## hcp Ru Σ7 (21-30)[0001] symmetric tilt GB with B at the boundary, 1.64 solutes per nm² of boundary
GGA-PBEsol results
remark: the same calculation in r2SCAN missed its lab check
E_seg at the most stable site (reference: most stable site in bulk Ru, negative = bound): -2.08 eV